Calculated properties

A Ga atom (bonded to 5 O at 1.82 to 2.09 Å) in In-Ga-Zn oxide (amorphous, 1:4:1 metal atomic ratio) (defect-free, melt-quenched sample 4) was studied in LAK on r²SCAN geometries (remark: such values missed their lab check; a learned potential made the glass), where its gallium-71 quadrupolar coupling C_Q equals 20.0 MHz.
Within r2SCAN, a Ga atom (bonded to 5 O; 3.10 Å from the defect) at interstitial H (charge -1; as H on metal; nearest metals Ga at 1.5 Å, Ga at 2.7 Å, Ga at 2.8 Å, Ga at 2.9 Å and Ga at 3.1 Å) in amorphous ternary oxide containing indium and gallium in a mole ratio of 1 to 5 (remark: such values missed their lab check; a learned potential made the glass; usually not the lowest form at this charge; the sign means little, as η is near 1) is found to have a gallium-71 quadrupolar coupling C_Q of 18.2 MHz and a ηQ of 0.91.
A Ga atom (bonded to 4 O at 1.84 to 1.90 Å) in amorphous Ga-Zn oxide (Ga:Zn = 2:1) (defect-free, quenched sample 8) was studied in LAK on r²SCAN geometries (remark: such values missed their lab check; a learned potential made the glass), where its gallium-71 quadrupolar coupling C_Q equals 19.2 MHz.
A Ga atom (bonded to 4 O; 3.97 Å from the defect) at an O vacancy holding one H (charge +1; as H on metal; the missing O was bonded to 2 Ga and 1 Zn; nearest metals Zn at 1.9 Å, Ga at 2.0 Å, Ga at 3.1 Å, Zn at 3.3 Å and Zn at 3.5 Å) in amorphous ternary oxide containing gallium and zinc in a mole ratio of 1 to 1 was studied in r2SCAN (remark: such values missed their lab check; a learned potential made the glass), where its gallium-71 quadrupolar coupling C_Q equals -15.8 MHz and its ηQ equals 0.17.
Within HSE06 on r²SCAN geometries, a Ga atom (bonded to 4 O; to 5 O without the defect; 2.29 Å from the defect) at an O vacancy holding one H (charge -1; as H on metal; the missing O was bonded to 1 In and 3 Ga; nearest metals Ga at 1.4 Å, Ga at 2.0 Å, Ga at 2.3 Å, In at 3.1 Å and Ga at 3.3 Å) in amorphous In-Ga oxide (In:Ga = 1:2) (remark: such values missed their lab check; a learned potential made the glass; metals trap two of the electrons, and in HSE06 such forms are almost never as stable as charge +1) is found to have a gallium-71 quadrupolar coupling C_Q of 27.9 MHz.
Within r2SCAN, a Ga atom (bonded to 4 O; to 5 O without the defect; 2.34 Å from the defect) at an O vacancy (charge +2; the missing O was bonded to 4 Ga; nearest metals Ga at 2.0 Å, Ga at 2.1 Å, Ga at 2.3 Å, Ga at 2.4 Å and Ga at 3.6 Å) in amorphous Ga-Zn oxide (Ga:Zn = 5:1) (remark: such values missed their lab check; a learned potential made the glass; the sign means little, as η is near 1) is found to have a gallium-71 quadrupolar coupling C_Q of -9.4 MHz and a ηQ of 0.95.